tetragonal Y2Rh5AlB2 (P4/mbm) / r²SCAN / number of 2p electrons per boron atom in filled states: 2.4 / B 2p-band center vs. EF (occupied states): -4.19 eV
orthorhombic Cr4P3 (Cmcm) / r²SCAN / average QTAIM atomic volume of Cr: 10.2 Å³ / average QTAIM atomic volume of P: 18.1 Å³
Nb11Co4Ir9 (Cmmm) / r²SCAN / magnetization M: 0.0 μB per atom
monoclinic CuAuS4 (P2/c) / r²SCAN / elastic stiffness constant C46: -1.6 GPa
orthorhombic Ba4OSe3 (Pmm2) / HSE / theoretical lowest direct bandgap: 2.75 eV / theoretical Eg^SOC: 2.69 eV
orthorhombic RbMnScSe3 (Cmcm) / r2SCAN+rVV10 / number of 4p electrons per rubidium atom in filled states: 6.0 / band center ε_4p − E_VBM of occupied Rb states: -10.67 eV / number of 3d electrons per manganese atom in filled states: 5.4 / band center ε_3d − E_VBM of occupied Mn states: -2.44 eV / number of 3d electrons per scandium atom in filled states: 1.6 / number of 4p electrons per selenium atom in filled states: 4.9
orthorhombic LaInAl (Immm) / r²SCAN / L* (CIELAB colour): 73 / CIE a*: 2 / yellowness (b*): -1 / C*: 2
cubic Cs2RbPuF6 (Fm-3m) / r2SCAN+U / E above hull: 37 meV atom⁻¹ / ρ: 4.91 g/cc
triclinic TlMnGe2Cl8 (P-1) / r2SCAN+U+rVV10 / m*e (∥ layers): 33 m_e / electron DOS effective mass: 14 m_e / NC (300 K): 1.3e+21 per cm³ / ΔE to next CB (same spin): 2.17 eV / effective mass of a hole (m*h): 2.2 m_e / in-plane hole effective mass: 2.1 m_e
rhombohedral BaGeF6 (barium hexafluorogermanate) (R-3) / r²SCAN / conduction-band effective mass: 0.63 m_e
orthorhombic Sc3CoCu2 (Cmmm) / r²SCAN / plasma frequency ωp: 3.95 eV / Fermi-surface rms average of vF: 3.97 ×10⁵ m/s / ρ·λ: 13.5 ×10⁻¹⁶ Ω m² / plasma frequency along the direction where it is lowest: 2.94 eV / maximum Drude plasma frequency: 4.79 eV / resistivity scaling figure of merit ρλ for the best axis: 10.1 ×10⁻¹⁶ Ω m²
tetragonal FeCoAl2 (P4/mmm) / r²SCAN / elastic stiffness constant C11: 312 GPa / elastic stiffness constant C12: 68.6 GPa / elastic stiffness constant C13: 102 GPa / elastic stiffness constant C33: 218 GPa / elastic stiffness constant C44: 115 GPa / elastic stiffness constant C66: 130 GPa
rhombohedral Mg3Cu7Zn2 (R-3m) / r²SCAN / bandwidth of hyperbolic dispersion: 0.00 eV / mean ε2 over 800–2500 nm (interband only, no Drude term): 33
Fe2(SeO4)3 (P21/c) / r2SCAN+U / mean Bader effective charge QB of Fe: 2.07 e / mean Bader effective charge QB of Se: 3.06 e / mean Bader effective charge QB of O: -1.11 e
CoTi2O5 (Cmcm) / r2SCAN+U / shear modulus: 70.3 GPa / Young's modulus: 188 GPa / transverse contraction ratio: 0.33 / ρ: 4.24 g/cc / bulk modulus −V(∂P/∂V): 186 GPa / elastic anisotropy (universal index): 0.19
monoclinic Sb2OF8 (P2/c) / r2SCAN+rVV10 / E above hull: 60 meV atom⁻¹ / E_coh: 3.67 eV/atom / ρ: 4.54 g/cc / formation enthalpy with spin-orbit coupling: -2.253 eV/atom
tetragonal CrNiPt2 (P4/mmm) / r²SCAN / theoretical Eg^SOC: 0.00 eV
orthorhombic Mg30MnFeO32 (Pmmm) / r2SCAN+U / dNN(Mg–O): 2.05 angstrom / dNN(Fe–O): 2.10 angstrom / dNN(Mn–O): 2.15 angstrom
monoclinic Hf4Ta2C3As3 (C2/c) / r²SCAN / ρλ product along the least favorable axis: 44.7 ×10⁻¹⁶ Ω m²
Gd(OH)2Cl (Pnma) / r2SCAN+rVV10 / average QTAIM atomic volume of Gd: 14.4 Å³ / average QTAIM atomic volume of O: 13.2 Å³ / average QTAIM atomic volume of H: 2.1 Å³ / average QTAIM atomic volume of Cl: 26.6 Å³
K2MnCl5 (I4mm) / r2SCAN+U+rVV10 / theoretical lowest direct bandgap: 1.07 eV
monoclinic NiPd3Ga (C2/m) / r²SCAN / atomic volume: 14 Å^3/atom
tetragonal Sr2MgAl3Ge4 (P-4m2) / r²SCAN / density of states at the Fermi level: 0.27 per eV per atom
cubic Ra3AsBr3 (Pm-3m) / r2SCAN+rVV10 / E_form: -2.0 eV/atom